{"compound": "free-standing (101) slab of tetragonal (P42/nmc) Hf0.5Zr0.5O2 with 6 cation layers", "system": "indexed on a 3.6 × 3.6 × 5.2 Å cell, Hf and Zr in alternate planes, with 2 H2O taken up on each face, doped with 1 Ti for Hf per 45 Å² cell, dopants in the outermost cation layer at the face with the higher vacuum level before doping", "method": "LDA on r2SCAN+rVV10 geometries", "remark": "the same calculation in r2SCAN+rVV10 missed its lab check; the doped film is only metastable with the dopants in the middle", "segregation energy, E(Ti at this site) − E(Ti at film center) [eV per Ti]": -0.168}
{"compound": "a free-standing (-111) film of 6 cation layers cut from monoclinic (P21/c) ZrO2", "system": "with 2 H2O taken up on each face, doped with 1 Ti for Zr per 44 Å² cell, dopants in the second cation layer", "method": "LDA on r2SCAN+rVV10 geometries", "remark": "the same calculation in r2SCAN+rVV10 missed its lab check", "segregation energy, E(Ti at this site) − E(Ti at film center) [eV per Ti]": -0.038}